PBEsol + Landauer transport run on O-decorated bcc Mo Σ11(113)[1-10] symmetric tilt GB, interstitial, 3.04 solute atoms/nm² (remark: the same calculation in r2SCAN missed its lab check on pure metals' clean boundaries; may not be converged) finished: change in specific resistance relative to the clean grain boundary = 0.199 fΩ m², resistance–area product (RA) = 1.02 fΩ m², R̄ = 56.1 %, area-normalised Landauer conductance, G/A = 0.5522 ×10¹⁵ S/m²
r2SCAN + Landauer transport run on O impurity at an interstitial site in the Σ75 asymmetric GB of fcc Cu, θ = 52.2°, (3 -4 0)/(2 -11 10), MLFF-screened site, rank 3 out of 96 counting from the most stable, areal solute concentration 1.04 atoms/nm² (remark: this method missed its lab check on pure metals' clean boundaries; may depend on the cell's size) finished: change in specific resistance relative to the clean grain boundary = 0.12 fΩ m², resistance–area product (RA) = 0.316 fΩ m², R̄ = 26.9 %, area-normalised Landauer conductance, G/A = 0.8535 ×10¹⁵ S/m²
LDA + Landauer transport run on Mn at the (10-11)[1-210] symmetric tilt grain boundary in hcp Ru, substitutional (Ru replaced), solute loading 1.52 atoms per nm² (remark: the same calculation in r2SCAN missed its lab check on pure metals' clean boundaries; the functionals differ widely on the added resistance; what a magnetic solute adds depends strongly on the functional; the functionals differ on the solute's moment; may not be converged; its magnetic state is unsure) finished: change in specific resistance relative to the clean grain boundary = 0.002 fΩ m², resistance–area product (RA) = 0.284 fΩ m², R̄ = 31.6 %, area-normalised Landauer conductance, G/A = 1.110 ×10¹⁵ S/m²